Ba2GeNAs in P21/m, (010) surface, 8.4 Å film; PBEsol; EA 2.61 eV
orthorhombic Al₃Co₄Ge in Pmmm, Rh replacing Co (next to 8 Al), site fraction 1/16; MACE-MPA-0 (machine-learned potential); ΔE_sub -0.68 eV
monoclinic CsAsH in C2/m; r2SCAN; lattice parameter along the a axis 12.15 angstrom; unit-cell parameter b 5.697 angstrom; unit cell dimension c 5.136 angstrom
hexagonal Y₄As₃Te in P6₃/mmc, I replacing Te, site fraction 1/6; HISS; near-Fermi-level density of states (DOS, window half-width ≈ 0.4 eV) 0.245 states/eV per atom